Crystal & Symmetry & Case & measured & Method & Remark & Result \\
\hline
downeyite (SeO2) & - & - & refractive index = 1.76 (at 589 nm) & HSE06+D3(BJ) & - & lowest photon energy hν with α ≥ 10 μm⁻¹ 5.443 eV; reflectance at 589 nm 11.33 %; index of refraction n for 589 nm light 2.014; extinction coefficient at 589 nm 0.000; index of refraction n for 193 nm light 2.772; extinction coefficient at 193 nm 1.177 \\
PbSnCdTe3 & Imm2 & - & - & PET-OMat-S (machine-learned potential) & without LO-TO splitting & highest optical phonon frequency at Γ 109 cm^-1 \\
Cs2CrClBr5 & I4mm & - & - & PBEsol+DMFT & - & theoretical bandgap 0.0 eV \\
ordered Ga0.5Al0.5N & Cm & (001) biaxial strain, ε = -0.8% & - & PET-MAD-S 1.6 (machine-learned potential) & - & cell volume per atom 11 Å³ per atom \\
Sr2TeI2 & R-3m & - & - & mBJ & - & theoretical lowest direct bandgap 4.008 eV \\
Ca5P8 & C2/m & (001) biaxial strain, ε = +1% & - & SevenNet-0 (machine-learned potential) & - & energy relative to the unstrained structure 1.225 meV/atom; mean in-plane stress σ∥ (positive = tensile) 0.856 GPa \\
CrIrTe & Cmcm & - & - & DFT (LDA) & - & ΔEf -0.2 eV/atom \\
ordered Li0.5Na0.5TaS3 & Amm2 & - & - & DFT-PBEsol & - & ΔEf -0.9 eV/atom \\
Hf4NbC3N2 & R-3m & - & - & OFR2 & - & N(E) within ~0.2 eV of EF 0.220 states/eV per atom \\
WRuCu & I4mm & on the lattice of NbRuCu & - & AM05 & - & N(E) within ~0.2 eV of EF 1.170 states/eV per atom; average band velocity magnitude at EF 1.909 10⁵ m/s; spin polarization near EF 0.84 %; maximum site-projected spin moment 0.128 μ_B \\
ordered W0.5Mo0.5Co & P4/mmm & - & - & DFT-r2SCAN & - & ρ 12.90 g/cm3; average nearest-neighbor distance 2.618 Å; a 2.640 Å; unit-cell parameter c 7.342 Å; avg. NN distance at the Co site (12 neighbors) 2.625 Å \\
KOsOCl4 & C2/m & uniaxially strained by +1.6% along [010] & - & HSE06+D3(BJ) & doubtful: the k-mesh, or the interpolation on it, may be too coarse & maximum site-projected spin moment 0.750 μ_B \\
ordered RhPSe0.75S0.25 & R3 & - & - & DFT-r2SCAN & - & reciprocal of the direction-averaged inverse hole effective mass 0.385 m_e \\
Mn3FePd4 & P2/m & - & - & PET-OMat-S (machine-learned potential) & - & cell volume per atom 15 Å³ per atom \\
Hg2SnS2Te & I4/mmm & at 1.5 gigapascals & - & DFT-PBEsol & - & theoretical bandgap 0.0 eV \\
MgAl2HfO6 & R3 & - & - & DFT-r2SCAN & - & cell volume per atom 10 Å³ per atom \\